amorphous In-Ga-Zn oxide (In:Ga:Zn = 1:3:6), O atom (bonded to 1 In, 1 Ga and 2 Zn at 1.91 to 2.24 Å), defect-free, quenched sample 5 by r2SCAN with semicore states (remark: such values missed their lab check; a learned potential made the glass) => C_Q(¹⁷O) -4.01 MHz